Computed values

| formula | symmetry | system | theory | calculated bandgap [eV] |
|---|---|---|---|---|
| TaPtS2Se2 | P-3m1 | - | DFT (LDA) | 0.00 |
| NbCrN2 | Pmm2 | - | DFT-PBE | 0.00 |
| CsY2CAs | P4mm | +1% biaxial strain in the (001) plane, other dimensions held | HSE06@PBE | 1.15 |
| SnZn4S5 | I-4m2, tetragonal | - | B3LYP | 2.08 |